Computed values

Task: estimate the PBEsol result for Pb substituting for Sb in CaFe4Sb12 in Im-3 (1 in 24).
Answer: cell parameter a 9.085 angstrom, average distance from the dopant site to its 2 nearest neighbors 2.596 angstrom and change in average atomic volume 0.701 %

Q: What does HSE06 give for monoclinic Ga₃Al₃Sb₂PAs₃ in Cm?
A: The cell parameter a is 7.091 angstrom, the lattice parameter b is 12.29 angstrom, the lattice parameter c is 7.093 angstrom, the volumetric mass density is 4.495 g/cm^3, the mean nearest-neighbour (NN) spacing is 2.455 angstrom and the β (conventional cell) is 109.4 deg.